DFT results

With r2SCAN ΔSCF on r2SCAN+rVV10 geometries, we obtain for a C atom (in C2H6Ga; bonded to 3 H and C) of the adsorbed product of the step O-GaEt2* → O-GaHEt* + CH2=CH2 (earlier: GaEt3 binds at O-H and loses Et as C2H6) on α-cristobalite SiO2(101) surface with 4.9 single silanol groups per nm² (adsorbed at an areal density of 0.61/nm²) (remark: not checked against measurements; the product may have lower forms) a ΔEB(C 1s) relative to C bound to 3 H and C in the free Ga(C2H5)3 molecule of -0.41 eV, an initial-state part of the C 1s shift (relative to C bonded to 3 H and C in gaseous GaEt3) of 0.21 eV and a ΔBE_fs of C 1s referenced to C bonded to 3 H and C in gaseous GaEt3 of -0.62 eV.